one-shot HSE06 on r2SCAN+rVV10 orbitals and geometries gives a freestanding (111)-oriented brookite (Pbca) TiO2 film 3 cation layers thick (orientation given in the axes of a 9.2 × 5.4 × 5.1 Å cell, both faces clean) (remark: not checked against measurements; these methods wrongly put other TiO2 phases below rutile) an E − E_bulk(rutile, P42/mnm) of 283.5 meV per cation and a ΔE_bulk of the parent crystal vs. rutile (P42/mnm) of -42.7 meV per cation.